DFT results

## Hg3ZnSe4 in I-42m, interstitial F
DFT-r2SCAN results
binding energy of an extra fluorine atom to the host lattice: 1.53 eV
relaxation volume of one F interstitial: 2.2 Å³
ΔM_tot of the cell on adding one F atom: 0.00 μ_B

## Hf3AlC2 MAX phase in P63/mmc, interstitial F
DFT-r2SCAN results
binding energy of an extra fluorine atom to the host lattice: 3.79 eV
relaxation volume of one F interstitial: 2.6 Å³
ΔM_tot of the cell on adding one F atom: 0.00 μ_B

## Nb3Te in Pm-3n, F_i defect
DFT-r2SCAN results
binding energy of an extra fluorine atom to the host lattice: 1.40 eV
relaxation volume of one F interstitial: 15.8 Å³
ΔM_tot of the cell on adding one F atom: 0.00 μ_B

## W4Gd2O15 in P21/c, F_i defect
DFT-r2SCAN results
binding energy of an extra fluorine atom to the host lattice: 0.90 eV
relaxation volume of one F interstitial: -3.4 Å³
ΔM_tot of the cell on adding one F atom: 1 μ_B

## Pt7Au in Fm-3m, interstitial F
DFT-r2SCAN results
binding energy of an extra fluorine atom to the host lattice: -1.83 eV
relaxation volume of one F interstitial: 17.4 Å³
ΔM_tot of the cell on adding one F atom: 0.00 μ_B

## Hf3GeN in Cmcm, F_i defect
DFT-r2SCAN results
binding energy of an extra fluorine atom to the host lattice: 2.96 eV
relaxation volume of one F interstitial: 7.5 Å³
ΔM_tot of the cell on adding one F atom: 0.00 μ_B

## Ag2CuSbTe4 in I-42m, interstitial F
r2SCAN+rVV10 results
binding energy of an extra fluorine atom to the host lattice: 2.55 eV
relaxation volume of one F interstitial: 0.5 Å³
ΔM_tot of the cell on adding one F atom: 0.00 μ_B

## GdAG (Gd3Al5O12) in Ia-3d, F_i defect
DFT-r2SCAN results
remark: with the framework broken
binding energy of an extra fluorine atom to the host lattice: -0.48 eV